First-principles data

r2SCAN shifted to the HSE06 gap gives Li4Ca(BO3)2 (space group Pnnm) an onset of direct absorption at 1 per μm of 7.26 eV, a calculated onset above band gap of 0.58 eV, an onset of direct absorption at 10 per μm of 8.05 eV, a direct absorption at 589 nm of 0.00 per μm and an efficiency of an ideal solar cell 0.5 μm thick by direct absorption of 0.0 %.

r2SCAN+U shifted to the HSE06 gap gives CaMn2(PO4)2 (space group C2/c) an onset of direct absorption at 1 per μm of 5.93 eV, a calculated onset above band gap of 1.05 eV, an onset of direct absorption at 10 per μm of 7.33 eV, a direct absorption at 589 nm of 0.00 per μm and an efficiency of an ideal solar cell 0.5 μm thick by direct absorption of 0.0 %.

r2SCAN+rVV10 shifted to the HSE06 gap gives C8H12FNO4S (space group P-1) an onset of direct absorption at 1 per μm of 4.72 eV, a calculated onset above band gap of 0.13 eV, an onset of direct absorption at 10 per μm of 4.89 eV, a direct absorption at 589 nm of 0.00 per μm and an efficiency of an ideal solar cell 0.5 μm thick by direct absorption of 0.0 %.

r2SCAN+U shifted to the HSE06 gap gives BaFeO2Br (space group C2/m) an onset of direct absorption at 1 per μm of 3.51 eV, a calculated onset above band gap of 0.00 eV, an onset of direct absorption at 10 per μm of 3.77 eV, a direct absorption at 589 nm of 0.00 per μm and an efficiency of an ideal solar cell 0.5 μm thick by direct absorption of 1.1 %.